| Compound | Symmetry | Case | Method | Result |
|---|---|---|---|---|
| FeSe | Cmme | at 2 GPa | rev-vdW-DF2 | magnetic moment 0.0 μB/atom |
| Si₇C₄Ge₃ | R3m | - | SCAN | density of states within about 0.4 eV of the Fermi level 0.240 states/eV per atom |